Crystal & Space group & Case & Theory & Remark & Result & lab value \\
\hline
tetragonal ordered Al0.5In0.5P & P-4m2 & - & MACE-MPA-0 (machine-learned potential) & - & volume 23 Å³/atom & - \\
orthorhombic NiAl2(001) surface & Immm & 12.0 Å thick & r²SCAN & doubtful: it includes the strain energy of another functional's geometry & surface energy 1.8 J/m2 & - \\
TaNb2CN2 & Immm & (001) surface, 4.7 Å film & rev-vdW-DF2 & doubtful & density of states within about 0.2 eV of the Fermi level 0.477 states/eV per atom & - \\
orthorhombic PtPdSi2 & Pmn21 & substitutional gallium on the silicon site (site 2 of 2), 12.5% Ga doping & PBEsol & - & lattice constant a 3.527 Å; lattice constant b 5.571 Å; lattice constant c 6.024 Å; mean distance from the doped site to its 8 nearest neighbours 2.632 Å; change in volume per atom 0.529 % & - \\
orthorhombic ordered Cd0.2Hg0.8S & Imm2 & - & r²SCAN & - & volume 26 Å³/atom & - \\
monoclinic TiVSi4 & P21/m & - & PET-OMat-S (machine-learned potential) & - & bulk modulus 141 GPa & - \\
InAl3N4 & P3m1 & Ti substituting for In, 1 in 4 & PBEsol & doubtful: the moment doesn't fit the electron count, so bands are partly filled on this k-mesh & net spin moment of the cell 0.875 μB; largest spin moment on one atom 0.233 μB & - \\
monoclinic ordered SnS0.25Se1.75 & Pm & nanosheet, 1 ML & HSE06 & - & calculated band gap 1.5 eV & - \\
orthorhombic Cd2ZnS3 & Imm2 & substitutional phosphorus on the sulfur site (next to 2 Cd and 2 Zn), 1/15 substitution & r²SCAN & - & net spin moment of the cell 1 μB; largest spin moment on one atom 0.275 μB & - \\
hexagonal La3Si3Sb & P-6m2 & neutral interstitial carbon, 28-atom cell, μ_i = μ_i(pure element) & LDA & - & formation energy 1.3 eV & - \\
B1 AlN(110) surface & - & 10.0 Å thick & MEAM (force field) & - & surface energy 2.7 J/m2 & - \\
WMoS4 & Pmmn & Al substituting for Mo, 12.5% Al & r2SCAN+D3(BJ) & - & lattice constant a 3.185 Å; lattice constant b 12.29 Å; lattice constant c 5.519 Å; mean distance from the doped site to its 6 nearest neighbours 2.403 Å; change in volume per atom 0.505 % & - \\
hcp Ru(11-20) surface & - & 5.4 Å thick & PBEsol & - & density of states within about 0.2 eV of the Fermi level 1.629 states/eV per atom & - \\
rhombohedral Sb2Te3 & R-3m & substitutional magnesium on the antimony site, 25% Mg doping & PBE+D3(BJ) & - & calculated gap between filled and empty levels 0.000 eV & - \\
monoclinic SnPt3S3Se3Te2 & Pm & - & PBEsol & - & density 7.892 g/cm³; mean distance to the nearest neighbour 2.481 Å; lattice constant a 5.603 Å; lattice constant b 3.727 Å; lattice constant c 13.02 Å; β of the conventional cell 90.11 ° & - \\
orthorhombic CuAlSe2 & Amm2 & - & rev-vdW-DF2 & - & lattice constant a 3.544 Å; lattice constant b 3.532 Å; lattice constant c 12.99 Å & - \\
Ni2SeTe & P4mm & - & LDA & without LO-TO splitting & highest zone-center phonon frequency 263 cm-1 & - \\
rhombohedral ordered CdSe0.25Te0.75 & R3m & substitutional mercury on the cadmium site (site 3 of 4), 1/16 substitution & PET-OMat-S (machine-learned potential) & - & substitution energy 0.8 eV & - \\
orthorhombic ordered WS1.5Te0.5 & Imm2 & - & PBE+D3(BJ) & - & lattice constant a 3.231 Å; lattice constant b 25.76 Å; lattice constant c 5.556 Å & - \\
2H-GaAs(11-20) surface & - & 6.0 Å thick & HSE06@PBE & - & ionization energy 5.7 eV & GaAs (F-43m): ionisation energy = 5.47 eV (vacuum-cleaved surface) \\
monoclinic ordered AlP0.2As0.8 & Cm & substitutional germanium on the arsenic site (site 2 of 2), 1/12 substitution & r²SCAN & - & calculated widest gap near the Fermi level 1.406 eV; calculated gap between filled and empty levels 0.000 eV & - \\
monoclinic ordered Hg0.125Zn0.875Se & Pm & - & PBE & - & hole mass (harmonic mean over directions) 0.231 m_e & - \\
tetragonal Tl4InGa3Se8 & P-42m & - & PBEsol & - & volume 26 Å³/atom & - \\
hexagonal HfTaN2 & P-6m2 & substitutional carbon on the nitrogen site, 1/18 substitution & PBE & - & density of states within about 0.4 eV of the Fermi level 0.327 states/eV per atom & - \\
orthorhombic Ta2NbC3(001) surface & Immm & 4.7 Å thick & PBE & - & calculated band gap 0.0 eV & - \\
hexagonal TiN & P-6m2 & - & PBE & - & net magnetic moment 0.2 μB/atom & - \\
Si3GeC2 & Cc & - & PET-OMat-S (machine-learned potential) & - & shear modulus (Hill average) 113.0 GPa; Young's modulus (Hill average) 269.4 GPa; Poisson's ratio (Hill average) 0.192; Vickers hardness (empirical estimate) 17.06 GPa; longitudinal speed of sound in a polycrystal 8.918 km/s; transverse speed of sound in a polycrystal 5.506 km/s & - \\
monoclinic Ta3Ge2Si4 & C2 & - & MACE-MPA-0 (machine-learned potential) & - & volume 15 Å³/atom & - \\
monoclinic ordered Ta0.5Nb0.5P & Cm & neutral phosphorus monovacancy (site 6 of 6), 36-atom simulation cell & r2SCAN+rVV10 & - & density of states within about 0.4 eV of the Fermi level 0.283 states/eV per atom & - \\
tetragonal YSi2TaO8 & I-4m2 & neutral silicon monovacancy (site 2 of 2), 36-atom cell, μ_i = μ_i(pure element) & PBE & doubtful: it includes the strain energy of another functional's geometry & formation energy 10.5 eV & - \\
FeNiI2Br2 & - & nanosheet & MACE-MPA-0 (machine-learned potential) & doubtful: the cell and its end members may not have kept one structure & energy of mixing from NiIBr and FeIBr as such sheets -0.564 meV/atom & - \\
tetragonal NiRu(110) surface & P4/mmm & 5.4 Å thick & PET-OMat-S (machine-learned potential) & - & surface energy 2.5 J/m2 & - \\